Nb2Bi2CaO9 (Cmc2_1, No. 36)
functional: DFT-r2SCAN
net magnetic moment: 0.00 μB/atom

Zr2Fe3Si (P63/mmc), (10-12) surface
functional: DFT-r2SCAN
surface energy: 2.38 J/m2

(20-1)-oriented Po2TeSe6 surface (C2/m, No. 12)
functional: r2SCAN+D4
surface energy: 0.13 J/m2

Mg4Sr3Ge4 (Immm, No. 71)
functional: DFT-r2SCAN
net magnetic moment: 0.00 μB/atom

TbAgSe2 (I41md)
functional: rev-vdW-DF2
volume: 24.6 Å³/atom

CsAgZrTe3 (P21/m)
functional: r2SCAN+rVV10
volume: 34.1 Å³/atom

Ti3GeN (Cmcm, No. 63)
functional: DFT-r2SCAN
formation energy: -1.26 eV/atom

(103)-oriented NiSi3P4 surface (I-42m, No. 121), spin-unpolarized
functional: DFT-r2SCAN
surface energy: 1.03 J/m2

CdAlAsSe (R3m)
functional: evGW0
calculated band gap: 2.36 eV

CrVC (P2_12_12, No. 18)
functional: DFT-r2SCAN
volume: 10.2 Å³/atom

Hf4In5Al (P4/m)
functional: r2SCAN+rVV10
density: 10.55 g/cm³
energy above competing phases: 25 meV/atom
cohesive energy: 4.66 eV/atom
states at Fermi level: 0.46 per eV per atom

NaSr3Be3(BO3)3F4 (R3m)
functional: DFT-r2SCAN
net magnetic moment: 0.00 μB/atom